Calculated properties

1. N3≡Si• + SH near the polar-face Si₃N₄/GaN interface, Si₃N₄/GaN interface #2 (N-polar, (0001̄)), 5.1 Å on the amorphous Si₃N₄ side: HSE06 (remark: one site in one model; shallow levels aren't counted; a lower structure may be missing; the passivant also bonds to other atoms; its rebonding leaves an atom further out short of a bond; its depth differs with its charge) thermodynamically stable charge state for E_F at the GaN valence band maximum 2 e, charge state with the lowest formation energy for E_F at the CBM of GaN 0.00 e